DFT results

* beta-Si3N4 (P63/m), Cd on Si's site: r2SCAN with HSE06 band edges + a polaron self-interaction correction (remark: the host's gap may be too narrow) transition level above valence band (-1/-2) 1.86 eV, transition level below conduction band (-1/-2) 3.91 eV